- amorphous Ga-Zn oxide (Ga:Zn = 1:2), O atom (bonded to 1 Ga and 2 Zn at 1.79 to 1.97 Å), defect-free, quenched sample 5: HSE06 on r2SCAN geometries (remark: such values missed their lab check; a learned potential made the glass) ¹⁷O quadrupole coupling C_Q (eQV_zz/h) 5.73 MHz
- Mn replacing Ru at the coincidence interface between RuAl(110) and Ti(0001), Γ = 1/1.26 atoms/nm², 10:18 interface supercell, twisted by 5.3°, Ti lattice strained -2.2% and -4.2%: GGA-PBEsol (remark: the same calculation in r2SCAN missed its lab check; an idealized interface, with no sites tried inside the Ti; the conductor would break within itself first) Δ(2γ_int) per solute atom in the Rice-Wang model, solute on the RuAl fracture surface (negative = embrittling) -0.44 eV
- amorphous oxide with a metal composition of In:Ga:Zn = 2:1:3, O atom (neighbours Ga at 1.88 Å (which has 4 O), Zn at 2.00 Å (4 O), In at 2.14 Å (5 O), In at 2.38 Å (6 O)), pristine, quenched model 7: r2SCAN ΔSCF (remark: not checked against measurements; a learned potential made the glass) XPS chemical shift ΔEb of the O 1s level relative to its mean in the defect-free film 0.29 eV
- N_i point defect near the SiO2-on-Si3N4 interface, in amorphous SiO2, 5.6 Å from interface 1, coordinated by 1 O and 1 Si in charge state 0 and by 1 O and 2 Si in charge state -1: TASK (remark: one site in one model; shallow levels aren't counted) stable defect charge at EF − EV = 0, with EV that of a-Si3N4 0.00 e, q(EF = E_CBM), a-Si3N4 -1 e